Crystal, System, Method, Remark, Result
the reaction Si3H8* + Br* → SiH3SiH2SiH2* + HBr* on Si-terminated HfSi(210) (axes b < c < a), -, optB88-vdW//rev-vdW-DF2, not checked against measurements; an adsorbate has partly split, ΔrE for separately adsorbed species 1.23 eV
elementary step H2O(ads) + I(ads) → HI(ads) + OH(ads) on tetragonal MoSi2(110) (Mo/Si termination), -, r2SCAN+rVV10//rev-vdW-DF2, not checked against measurements, ΔrE for separately adsorbed species 0.88 eV
otherwise H-covered 2×1 surface of 3C-SiC(001), "reaction NH2* → NH* + H* (decomposition of an adsorbed fragment; the group's H moves to a surface Si atom that is bonded to its site) at the two atoms of one dimer (Si-NH2 and bare Si), 1.52 nm² cell", RPBE//r2SCAN+rVV10, not checked against measurements; other bonds change too; the reference surface relaxed to a lower form, reaction energy ΔE 1.86 eV
step in which adsorbed CH2CHCH and adsorbed O react to give adsorbed CH2CCH and adsorbed OH on Rh(100), -, rev-vdW-DF2, not checked against measurements, ΔrE for separately adsorbed species -0.37 eV
reaction Ta((CH3)3CN)(N(CH3)2)2(NH3)* → Ta((CH3)3CN)(N(CH3)2)2(NH2)* + H* on N-terminated ε-TaN(10-11), -, rev-vdW-DF2, this method puts whole depositions too far uphill, ΔrE for separately adsorbed species -1.48 eV
step in which adsorbed CF3C(O)2CHC(CF3)O and adsorbed O react to give adsorbed CF3C(O)2CC(CF3)O and adsorbed OH on Ir(100), -, optB88-vdW//rev-vdW-DF2, not checked against measurements, ΔrE for separately adsorbed species -0.16 eV
amorphous phase of Al2SiO5, "reaction Al-O + HBr → Al-Br + H-O of one molecule with one Al-O bond, at one 2.09 Å bond picked for a low transition state, with the attacked Al bonded to 5 O, and the leaving O to 1 Si and 2 Al at angles of 92° and 132° to the bond", PBE0-D3(BJ) on r2SCAN+rVV10 geometries, the same calculation in r2SCAN+rVV10 missed its lab check on reaction energies; a learned potential made the glass; the search is unsure in glasses with a metal, "reaction energy ΔE referenced to the isolated molecule and the bare glass, negative if favorable -0.41 eV"
CHCHN_ads → C2H2_ads + N_ads on aluminum-terminated Ni2Al3(10-11), -, rev-vdW-DF2, not checked against measurements, ΔrE for separately adsorbed species -1.10 eV
clean InP(110), "reaction Sb (adatom) + P (top layer) → Sb (top layer) + P (adatom) (an adatom's exchange into the top layer), 1.47 nm² cell", HSE06-D3(BJ)//r2SCAN+rVV10, not checked against measurements, reaction energy ΔE 0.60 eV
HfF4 (100) surface, "ligand transfer F* + BCl3 → Cl* + BFCl2, which hands Cl to a top Hf atom (originally bonded to 6 F; already with 2 Cl in place of as many F), 1.52 nm² cell", ωB97M-V//r2SCAN+rVV10, not checked against measurements; other bonds change too, "overall reaction energy, separated reactants to separated products 0.09 eV; energy of the adsorbed products relative to the separated reactants, before desorption -0.62 eV; desorption energy of the gaseous reaction product 0.71 eV"
amorphous-phase AlOF, "ligand transfer F* + Zn(C2H5)2 → C2H5* + ZnF(C2H5), which hands C2H5 to a top Al atom (originally bonded to 4 F and 2 O), 1.39 nm² cell", r2SCAN+rVV10, not checked against measurements; one site of one small amorphous model; the ligand ends on another atom; the starting site has a lower form, ΔE (most strongly bound state found → separated products) 2.48 eV
H2* -> 2 H* on Al-terminated NiAl(100), -, r2SCAN+rVV10//rev-vdW-DF2, not checked against measurements, ΔrE for separately adsorbed species -1.13 eV
bond cleavage in CCHCHCHC* yielding CHCHC* and CHC* on the Sc/Si-terminated (010) facet of ScSi (axes chosen so that c < a < b), -, RPBE//rev-vdW-DF2, not checked against measurements, ΔrE for separately adsorbed species 0.47 eV
otherwise clean Ge(001)-2x1 strained in plane by −1.5%, "reaction SiH2Cl* → SiHCl* + H* (decomposition of an adsorbed fragment; the group's H moves to a surface Ge atom that is three or more bonds from its site, and its Si atom bonds to a surface Ge atom that is two bonds from its site) at the two atoms of one dimer (Ge-SiH2Cl and Ge-Cl), 2.48 nm² cell", HSE06-D3(BJ)//r2SCAN+rVV10, "not checked against measurements; a state with two lone dangling bonds may have a lower, spin-polarized form; other bonds change too; the reference surface relaxed to a lower form; the surface rearranged as it relaxed", reaction energy ΔE 0.50 eV
elementary step MoP(PF3)3* → Mo(PF3)3* + P* on β-Mo2N(001) (Mo/N termination), -, rev-vdW-DF2, this method puts whole depositions too far uphill, ΔrE for separately adsorbed species 0.12 eV
bare surface of noncrystalline Al2O3, "etch step *AlF2 + HF(g) → *AlF2-F + H (on 1 O), where F is shared with Al (HF splitting its H-F bond; once the site has reacted with 2 HF), at a site with one Al that starts bonded to F at 1.67, F at 1.75, O at 1.87, O at 1.89 and O at 1.94 Å, 1.11 nm² cell", HSE06-D3(BJ)//r2SCAN+rVV10, not checked against measurements; one patch of a glass that a learned potential made; other bonds change too; the product isn't quite the equation's, reaction energy ΔEr (product relative to isolated reactants) -0.52 eV
Al(hfac)(CH3)2(ads) → Al(CH3)2(ads) + hfac(ads) on Cu(111), hfac: hexafluoroacetylacetonate, rev-vdW-DF2, this method puts whole depositions too far uphill, ΔrE for separately adsorbed species 1.27 eV
reaction dmbd* → CH3C(CH)C(CH2)CH3* + H* on Al/Ru-terminated RuAl(110), "dmbd: 2,3-dimethylbutadiene", rev-vdW-DF2, not checked against measurements, ΔrE for separately adsorbed species -0.06 eV
Al(C2H5)3Cl(ads) → Al(C2H5)2Cl(ads) + C2H5(ads) on Al/Cu-terminated θ CuAl2(101), -, optB88-vdW//rev-vdW-DF2, this method puts whole depositions too far uphill, ΔrE for separately adsorbed species -0.74 eV
the reaction TiCpCl* → Ti(Cp)* + Cl* on Si/Ti-terminated C54-TiSi2(131) (axes a < b < c), -, r2SCAN+rVV10//rev-vdW-DF2, this method puts whole depositions too far uphill, ΔrE for separately adsorbed species 0.77 eV
"Si(100)-(2×1), with one Cl on each dimer atom", "etch step (*Si)SiCl3 + Br(g) → *Si• + SiBrCl3(g) (Br• breaking the last Si-Si back bond; once the site has reacted with 2 Cl2), 1.18 nm² cell", r2SCAN+rVV10, not checked against measurements; includes the strain of a crowded layer; its electronic state is in doubt; without the halogen atom's spin-orbit coupling, "energy of the adsorbed products relative to the separated reactants, before desorption -4.18 eV"
AlBrI2* → AlI2* + Br* step on Al-terminated D0₂₃-ZrAl3(110), -, r2SCAN+rVV10//rev-vdW-DF2, this method puts whole depositions too far uphill, ΔrE for separately adsorbed species -0.12 eV
"Si0.5Ge0.5(100)-(2×1), with one F on each dimer atom", "etch step F(g) → F (on the site's own Si), with the surface's Si-Si parted (the first reaction of F• near the Si-Ge dimer bond of (*GeF)(*Si)2SiF), at a site where one Si atom starts bonded to F at 1.59, Si at 2.35, Si at 2.36, Ge at 2.47 Å, 1.22 nm² cell", RPBE//r2SCAN+rVV10, not checked against measurements; its electronic state is in doubt; one random arrangement of the alloy, ΔE from the separated reactants to the product -3.23 eV
(0001)-oriented beta-Si3N4 with surface concentrations of 6.0 NH2/nm2 and 6.0 NH/nm2, "reaction N-H* + N-Zr(NMe2)3* → (N)2Zr(NMe2)2* + HNMe2 (later ligand exchange; following N-H* + Zr(NMe2)4 → N-Zr(NMe2)3* + HNMe2; the grafted Zr is bonded to one NH and one NH2 of the surface), 1.50 nm² cell", HSE06-D3(BJ)//r2SCAN+rVV10, not checked against measurements; may be largely strain, "ΔE_rxn (to separated products) 0.67 eV; reaction energy to the bound products, pre-desorption 0.01 eV; ΔE for desorption of the volatile product 0.66 eV"